Computed values

Sc5CoGa4 in P4/mmm, No. 123, ε_biax = -3% in the (001) plane, all other strains zero; PBEsol+SOC; density of states within about 0.2 eV of the Fermi level 0.421 states/eV per atom; largest spin moment on one atom 0.688 μB; largest orbital moment on one atom, in size 0.031 μB
PdAu2In4 in R-3m, No. 166; r2SCAN; density of states within about 0.2 eV of the Fermi level 0.364 states/eV per atom
Mo3C2 in Cmcm, No. 63, constrained to the Fe3C2 lattice; PBEsol; density of states within about 0.2 eV of the Fermi level 0.328 states/eV per atom; shear modulus (Hill average) 303.9 GPa; Young's modulus (Hill average) 829.3 GPa; Poisson's ratio (Hill average) 0.364; longitudinal speed of sound in a polycrystal 10.66 km/s; transverse speed of sound in a polycrystal 4.928 km/s
Nb7Ge in I4/mmm, No. 139; r2SCAN; density of states within about 0.2 eV of the Fermi level 1.107 states/eV per atom
Cd4ZnO5 in I4, No. 79; PBEsol; density of states within about 0.2 eV of the Fermi level 0.207 states/eV per atom
CaMgCo2Si2 in P-3m1, No. 164, under 3 GPa pressure; r2SCAN; density of states within about 0.2 eV of the Fermi level 0.323 states/eV per atom; spin polarisation near the Fermi level 29.68 %; largest spin moment on one atom 0.594 μB
Sr2MoO4 in I4/mmm, on the lattice of Sr2VO4; LDA; density of states within about 0.2 eV of the Fermi level 0.301 states/eV per atom
Fe2Co2Si in R-3m, No. 166; HSE06; density of states within about 0.2 eV of the Fermi level 0.298 states/eV per atom; spin polarisation near the Fermi level -19.56 %; largest spin moment on one atom 2.960 μB
Pd5Pt in P-62m, No. 189; HSEsol; density of states within about 0.2 eV of the Fermi level 1.337 states/eV per atom
Pd3Cu7 in C2/m, No. 12, uniaxial strain ε = -2.4% along [001]; HSE06; density of states within about 0.2 eV of the Fermi level 0.200 states/eV per atom; energy relative to the unstrained cell 4.491 meV/atom; uniaxial stress, positive in tension -4.584 GPa
ZrSi in Cmmm, No. 65; r2SCAN+rVV10; density of states within about 0.2 eV of the Fermi level 0.406 states/eV per atom; mean Fermi velocity 4.787 10⁵ m/s
WMo in Cmm2, +3% biaxial strain in the (001) plane, other dimensions held; r2SCAN; density of states within about 0.2 eV of the Fermi level 0.508 states/eV per atom; energy relative to the unstrained cell 54.57 meV/atom; mean in-plane stress, positive in tension 17.48 GPa